First-principles data

amorphous indium gallium zinc oxide with an atomic ratio of In:Ga:Zn = 2:1:2, Zn atom (bonded to 5 O at 1.95 to 2.09 Å), quenched sample no. 5, free of defects
functional: LAK on r²SCAN geometries
remark: such values missed their lab check; a learned potential made the glass
nuclear quadrupole coupling constant C_Q of ⁶⁷Zn: -6.2 MHz

the reaction Al(dmap)(CH3)* → Al(CH3)* + dmap* on Al-terminated NiAl(100), dmap: 1-dimethylamino-2-propoxide
functional: harmonic transition-state theory on rev-vdW-DF2
remark: this method missed its lab check on barriers; the barrier may be far too high, as the path may not begin at the reactant's lowest pose; DFT didn't follow the whole path
log10 of the forward rate constant in s⁻¹ at 200 °C: 7.5
log10 of the forward rate constant in s⁻¹ at 300 °C: 8.5
log10 of the forward rate constant in s⁻¹ at 400 °C: 9.1
log10 of the reverse rate constant in s⁻¹ at 300 °C, per site at unit coverages: 3.1

reaction [CH3][N]1[SiH]2[N]([CH3])[C]12[CH3]* → cyclo[C(CH3)N(CH3)SiHN(CH3)]* on Co(0001)
functional: harmonic transition-state theory on rev-vdW-DF2
remark: this method missed its lab check on barriers; it probably has a faster way to split; an earlier saddle may be higher; further bonds break past the saddle
log10 of the forward rate constant in s⁻¹ at 200 °C: 3.6
log10 of the forward rate constant in s⁻¹ at 300 °C: 4.6
log10 of the forward rate constant in s⁻¹ at 400 °C: 5.3
log10 of the reverse rate constant in s⁻¹ at 300 °C: 10.4
log10 of the reactive sticking probability at 300 °C: 0.0

Sc-substituted polar orthorhombic Hf$_{0.75}$Zr$_{0.25}$O$_{2}$ with Sc on 12.5% of cation sites and 3.12% of the O sites vacant to compensate it, stress-free, one Hf$_{21}$Zr$_{7}$Sc$_{4}$O$_{62}$ SQS, homogeneous ferroelectric reversal along the tetragonal-mediated path
functional: DFT (LDA)
remark: not checked against measurements
activation barrier for ferroelectric switching: 22.4 meV per formula unit
E$_{reversed}$ − E$_{initial}$ (dopants fixed in place): 7.9 meV per formula unit
ferroelectric polarization P$_{s}$ along c, half of the total reversal 2P_s: 42.2 μC/cm²

monoclinic zirconia (P2$_{1}$/c), N interstitial, total magnetic moment 0 μB for q = +3 and 1 μB for q = +2
functional: DD-r²SCAN
mass-weighted lattice relaxation ΔQ between the +3 and +2 charge states: 2.05 amu^½ Å
maximum atomic displacement between charge states +3 and +2: 0.15 Å

ceria (Fm$\bar{3}$m), C1 (fluorite) structure, fully relaxed tensile deformation in the [100] direction
functional: RPBE
remark: past the first instability in r2SCAN
σ$_{true}$ (tension, ε = 37.5%): 62.1 GPa
σ$_{true}$ (tension, ε = 40%): 63.2 GPa
σ$_{true}$ (tension, ε = 42.5%): 63.6 GPa
σ$_{true}$ (tension, ε = 45%): 63.7 GPa
σ$_{true}$ (tension, ε = 47.5%): 63.5 GPa
σ$_{true}$ (tension, ε = 50%): 63.4 GPa

N on O's site near the interface of Al2O3 on GaN(0001), 2.7 Å into the amorphous Al2O3 from interface 1, the Ga face, (0001), of GaN against Al2O3, at a site bonded to 3 Al
functional: DFT (r2SCAN)
remark: one site in one model; shallow levels aren't counted
equilibrium trap charge state with the Fermi level at E$_{v}$ of GaN: 0.00 e
q (E$_{F}$ at GaN CBM): -1 e

amorphous Ga-Zn oxide (Ga:Zn = 1:1), O atom (bonded to 1 Ga and 2 Zn at 1.80 to 1.94 Å), defect-free, quenched sample 3
functional: r²SCAN with semicore states
remark: such values missed their lab check; a learned potential made the glass
C_Q(¹⁷O): 5.24 MHz